Calculated properties

The Zr–Zr complex (ZrAl–ZrAl) in Al1 N1 (charge -1, spin 1/2, about Cs symmetry, nucleus: Al with 4 N at 1.80 to 1.92 Å, 3.2 Å from the atom with the most spin, mean of 2 alike) was studied in DD-PBE0 on HSE06 geometries (remark: the isotropic part lacks core polarization), where its ²⁷Al Fermi contact coupling A_iso equals 22.5 MHz and its ²⁷Al anisotropic hyperfine constant b (A∥ = a + 2b) equals 1.42 MHz.